Calculated properties

With PET-OMat-S+D3(BJ) (machine-learned potential), we obtain for a neutral Se vacancy defect (site 3 of 3) in a sheet of HfSSe3Sn (vs. pure elements, 24 atoms/cell) a formation energy of 1.1 eV.

With PBEsol, we obtain for C5Mo2Si3 [Imm2] a mean density of states in a window of roughly ±0.2 eV centred on E_F of 0.454 states/eV per atom.